Simulation summary

When an oxygen divacancy (Vac_O–Vac_O) in sapphire (aluminum oxide) (charge +1, spin 1/2, about Ci symmetry, nucleus: Al with 4 O at 1.85 to 1.97 Å, 3.27 Å from the atom with the most spin, mean of 2 alike) is calculated with DD-PBE0 on HSE06 geometries, the quadrupole coupling constant CQ(²⁷Al) is 8.59 MHz and the integrated spin magnetization in the atom's Voronoi volume is 0.095 electrons.
When N-site P (P_N) in w-aluminum nitride (charge +1, spin 1/2, about C3v symmetry, nucleus: Al with 4 N at 1.88 to 1.90 Å, 3.63 Å from the atom with the most spin, mean of 6 alike) is calculated with DD-PBE0 on HSE06 geometries, the quadrupole coupling constant CQ(²⁷Al) is -2.04 MHz and the integrated spin magnetization in the atom's Voronoi volume is -0.001 electrons.